Q: What does G0W0@r2SCAN, with spin-orbit coupling where it matters, at 300 K give for Al6Sr4O13 (I-43m, no. 217) (start: r²SCAN, carriers: electrons)?
A: The G0W0 electron density-of-states effective mass is 0.40 m0.